Calculated properties

When an O atom (bonded to 1 In and 2 Ga at 1.87 to 2.23 Å) in InGaZnO₄ in a low-density amorphous state at 5.24 g/cm³ (quenched structure 1, no defects) is calculated with DFT-r2SCAN (remark: such values missed their lab check; a learned potential made the glass), the quadrupole coupling C_Q of ¹⁷O is 5.55 MHz and the field-gradient asymmetry η is 0.80.